Calculated properties

* cyclo[C(CH₃)(NCH₃)N(CH₃)SiH]* → cyclo[C(CH₃)(NCH₃)N(CH₃)Si]* + H* on Ir(111): harmonic transition-state theory on r²SCAN+rVV10//rev-vdW-DF2 (remark: the same calculation in rev-vdW-DF2 missed its lab check on barriers; a bond is so stretched that an adsorbate may be little more than its pieces) log10 of the forward rate constant in s⁻¹ at 200 °C 9.5, log10 of the forward rate constant in s⁻¹ at 300 °C 10.1, log10 of the forward rate constant in s⁻¹ at 400 °C 10.6
* the reaction CH2CH* → C2H2* + H* on Al-terminated θ-CuAl2(001): harmonic transition-state theory on r²SCAN+rVV10//rev-vdW-DF2 (remark: the same calculation in rev-vdW-DF2 missed its lab check on barriers) log10 of the forward rate constant in s⁻¹ at 200 °C 0.5, log10 of the forward rate constant in s⁻¹ at 300 °C 2.7, log10 of the forward rate constant in s⁻¹ at 400 °C 4.3, log10 of the reverse reaction rate per site in s⁻¹ at unit coverages and 300 °C 8.9
* the reaction Ta(NH2)F2* → Ta(NH2)F* + F* on N-terminated ε-TaN(10-11): harmonic transition-state theory on r²SCAN+rVV10//rev-vdW-DF2 (remark: the same calculation in rev-vdW-DF2 missed its lab check on barriers) log10 of the forward rate constant in s⁻¹ at 200 °C 7.9, log10 of the forward rate constant in s⁻¹ at 300 °C 8.8, log10 of the forward rate constant in s⁻¹ at 400 °C 9.4, log10 of the reverse reaction rate per site in s⁻¹ at unit coverages and 300 °C 5.7
* the reaction Ti(CH2)(CH3)* → Ti(CH3)* + CH2* on Si-terminated TiSi(210) (axes b < c < a): harmonic transition-state theory on r²SCAN+rVV10//rev-vdW-DF2 (remark: the same calculation in rev-vdW-DF2 missed its lab check on barriers) log10 of the forward rate constant in s⁻¹ at 200 °C 4.2, log10 of the forward rate constant in s⁻¹ at 300 °C 5.7, log10 of the forward rate constant in s⁻¹ at 400 °C 6.8, log10 of the reverse reaction rate per site in s⁻¹ at unit coverages and 300 °C 8.8